[r²SCAN ΔSCF on r²SCAN+rVV10 geometries] hydroxylated wurtzite ZnO(0001) (5.6 bridging OH/nm²), surface O atom (bonded to H and 2 Zn; accepting an H bond from O; 0.2 Å above the adsorbate-free surface's top heavy atom) beside the adsorbed product of the step O-H* + In(NMe2)3 → O-In(NMe2)2* + HNMe2, adsorbed at a surface density of 0.92 × 10¹⁴ per cm² (remark: its lab check passed, but had no case like this; the slab has an unscreened polarization field; the product may have lower forms; less sure, as electrons probably drifted into a level that the hole pulls down): final-state (screening) part of the O 1s shift (relative to the substrate's own line) = 1.06 eV
[RPBE on r²SCAN+rVV10 geometries] shorted thin-film capacitor of wurtzite-structured Al0.86Sc0.14N(0001) with Nb-terminated NbN(111) as top and bottom electrodes, 8 cation layers thick, ordered alloy with minority cations in zigzag chains, rock-salt NbN strained to match the film, abrupt interfaces, single domain (remark: the same calculation in r2SCAN+rVV10 missed its lab check; includes any change in the interface's bonding): change in the electron barrier on polarization switching (pointing away from the electrode minus toward it) = -0.94 eV
[PBE0-D3(BJ)//ωB97X-D3(BJ)] the gas-phase ion-pair formation e⁻ + WO2(NMe2)2 → WO2(NMe2)⁻ + NMe2⁺ (rearranged) + e⁻ (remark: not checked against measurements): thermochemical threshold energy at 0 K = 8.04 eV
[ωB97M-V//ωB97X-D3(BJ)] gas-phase dissociative ionization e⁻ + AlH2(NMe2) → AlH2 + NMe2⁺ (rearranged) + 2 e⁻ (remark: not checked against measurements): thermochemical threshold energy at 0 K = 9.88 eV
[ωB97X-D3(BJ)] homogeneous gas reaction in which MoHCl4 and AlH3 swap ligands to yield MoH2Cl3 and AlH2Cl: Mo-H distance (new bond in the first product) = 1.64 Å, Mo-H Mayer bond order (new bond in the first product) = 0.83, Hirshfeld charge on the Mo in the first product = 0.56 e, Al-Cl distance (new bond in the second product) = 2.10 Å, Al-Cl Mayer bond order (new bond in the second product) = 1.18, Hirshfeld charge on the Al in the second product = 0.52 e
[PBE0-D3(BJ) on r²SCAN+rVV10 geometries] amorphous As2Se3, reaction Se-Se + H2 → Se-H + H-Se of one molecule with one Se-Se bond, at one 2.37 Å bond picked for a low transition state, with the attacked Se bonded to 1 Se and 1 As, and the leaving Se to 1 Se and 1 As at an angle of 86° to the bond (remark: a learned potential made the glass): theoretical gap of the cell at Γ (before the molecule comes) = 2.40 eV, theoretical gap of the cell at Γ (with the molecule beside it, before it reacts) = 2.39 eV, theoretical gap of the cell at Γ (at the transition state) = 2.42 eV, theoretical gap of the cell at Γ (in the product) = 2.41 eV
[r²SCAN] Sn at the coincidence interface of Ir(111) with O-terminated α-quartz SiO2(0001), substituting for Ir 0.2 Å from the interface plane, one solute atom per 0.83 nm², matched at 13:4 surface cells, rotated by 13.9°, SiO2 strained by -0.4% and -0.4% (remark: not checked against measurements; an idealized interface, with no sites tried inside the SiO2; the partner has distorted): segregation energy from a substitutional site in bulk Ir (negative if bound) = -1.81 eV
[r²SCAN] indium zinc oxide (amorphous, 1 In per 2 Zn), O atom (bonded to 1 In and 3 Zn; 3.46 Å from the defect) at interstitial H (charge +1; as a hydroxyl; nearest metals Zn at 2.4 Å, Zn at 2.5 Å, Zn at 2.5 Å, In at 2.6 Å and Zn at 2.6 Å) (remark: not checked against measurements; a learned potential made the glass; without the cell's charged background, about 0.2 eV higher per unit of positive charge; with the core hole its sign may differ): initial-state O 1s binding-energy shift (relative to its element's mean in the defect-free film) = 0.15 eV, initial-state O 1s binding-energy shift (relative to the same atom without the defect) = 0.23 eV
[RPBE//r²SCAN+rVV10] (2×1)-reconstructed Si(100) surface with each dimer atom capped by a single I, etch step (*Si)2(*SiI)SiI + F2(g) → (*Si)2SiIF + *SiIF (F2 breaking the Si-Si dimer bond), in-plane cell area of 1.18 nm² (remark: not checked against measurements; a ligand bridges two atoms, which the equation doesn't show; includes the strain of a crowded layer): reaction energy (from the separated reactants to the product) = -4.75 eV
[r²SCAN+rVV10] GaAs(110) surface carrying 13.3 adsorbed fluorine atoms per nm², with no adsorbates beforehand, reaction HF(g) → F(surface) + 1/2 H2(g), cell area 1.35 nm² (remark: this method missed its lab check on metals; a rebuilt layer, which a real surface needn't reach): mean reaction energy (from zero up to this coverage) = -0.73 eV
[LAK on r²SCAN geometries] amorphous In-Zn oxide (In:Zn = 2:1), O atom (bonded to 2 In and 2 Zn at 1.99 to 2.37 Å), defect-free, quenched sample 7 (remark: such values missed their lab check; a learned potential made the glass): quadrupole coupling C_Q of ¹⁷O = 3.22 MHz
[LC-ωPBE-D3(BJ)/SMD//B3LYP-D4 with no outer waters] equilibrium in water between reactants [WO2(C2H4NO2)(OH)2]⁻ + C2H5NO2 and products [WO3(C2H4NO2)(C2H5NO2)]⁻ + H2O, ligand, in any protonation state: glycinate (remark: not checked against measurements, and ωB97M-V/SMD's mean absolute error on binding constants is 9.3 log units): log10 of the equilibrium constant at 25 °C = -1.1
[LAK on r²SCAN geometries] a-InGaZnO (In:Ga:Zn = 1:3:2), Ga atom (bonded to 4 O at 1.83 to 1.85 Å) (the lower in coupling of 2 such), quenched, defect-free, sample ID 8 (remark: such values missed their lab check; a learned potential made the glass): quadrupole coupling C_Q of ⁷¹Ga = 11.3 MHz
[rev-vdW-DF2 with HSE06 band edges] cadmium(II) telluride, chromium substitutional on cadmium, atoms exchanged with reservoirs of the pure elements (remark: not checked against measurements): formation energy with Fermi level in mid gap = 1.57 eV, most stable charge with Fermi level in mid gap = 0.00 e
[GGA-PBEsol] hydroxylated α-Al2O3(1-102) slab bearing 4.1 terminal and 4.1 bridged OH per square nanometer of surface, band of the O-H stretch of hydrogen-bonded OH bonded to three Al (the 2nd highest in wavenumber of 3 such; one mode per cell) at the reacting site after the step O-H* + SiMe3(NMe2) → O-SiMe3* + HNMe2, simulation cell of 1.2 nm² (remark: not checked against measurements; the product may have lower forms; rough, from few k-points): infrared intensity (per cell, summed over both in-plane directions) = 1600 km/mol
[r²SCAN] cubic ordered Ga0.75Al0.25P [P-43m], beryllium substitutional on gallium, alloy with ordered site occupancies: distance from the Be atom to its nearest neighbour, P (charge -1) = 2.21 Å, displacement of the Be atom from the lattice site (charge -1) = 0.01 Å